DFT results

Crystal; Symmetry; Method; Magnetization [T]; P(EF) [%]
MgCa₃Ba; Pm-3m, no. 221; r²SCAN; 0.030; -42